Simulation summary

SevenNet-0 (machine-learned potential) gives Au2Ge2LaZr [P-3m1] (remark: without LO-TO splitting) an ω_max(Γ) of 179 cm-1. r2SCAN predicts that Al7As4PSb2 [R3m] (remark: without LO-TO splitting) has an ω_max(Γ) of 438 cm-1. PBEsol gives InRbS4Y2 [P-6m2] ((11-20) in-plane biaxial strain of +1%) (remark: without LO-TO splitting) an ω_max(Γ) of 303 cm-1. PBEsol gives H6NaRuY [F-43m] (remark: without LO-TO splitting) an ω_max(Γ) of 1847 cm-1. r2SCAN gives GdInPd2 [Fm-3m] ((001) in-plane biaxial strain of +1%) (remark: without LO-TO splitting) an ω_max(Γ) of 140 cm-1. PET-OMAD-S+D3(BJ) (machine-learned potential) predicts that MgZn4S5 [R3m] (remark: without LO-TO splitting) has an ω_max(Γ) of 419 cm-1. PBEsol predicts that GaAl3P3N [Pmm2] (remark: without LO-TO splitting) has an ω_max(Γ) of 519 cm-1. PBEsol predicts that Bi6Ca4O13 [Amm2] (under 10 GPa) (remark: without LO-TO splitting) has an ω_max(Γ) of 690 cm-1. HSE06+D3 predicts that AgH4MoNSe4 [I-4] (remark: without LO-TO splitting) has an ω_max(Γ) of 3403 cm-1. r2SCAN predicts that ordered Ca0.25Sr0.75S [P4/mmm] ((100) in-plane biaxial strain of +1.5%) (remark: without LO-TO splitting) has an ω_max(Γ) of 271 cm-1. MACE-MPA-0 (machine-learned potential) predicts that WTi5 [R32] (remark: without LO-TO splitting) has an ω_max(Γ) of 230 cm-1. r2SCAN gives FNaPbTe [P4/nmm] (under 6 GPa) (remark: without LO-TO splitting) an ω_max(Γ) of 298 cm-1. SevenNet-l3i5 (machine-learned potential) gives AuBaInPt [R3m] (remark: without LO-TO splitting) an ω_max(Γ) of 142 cm-1. HSE06 gives Ge2NiRuSr [I-4m2] ((001) in-plane biaxial strain of -3%) (remark: without LO-TO splitting) an ω_max(Γ) of 309 cm-1. PBEsol gives Rb4Ta3NbO12 [Im-3m] (on the lattice of K4Ta3NbO12) (remark: without LO-TO splitting) an ω_max(Γ) of 874 cm-1. In the lab, CoSb3 (skutterudite, Im-3) at ambient pressure shows a highest zone-centre phonon of 275 cm⁻¹ (infrared-active Fu mode, far-infrared reflection). r2SCAN predicts that CoSb3 [Im-3] (under 1.5 GPa) (remark: without LO-TO splitting) has an ω_max(Γ) of 276 cm-1.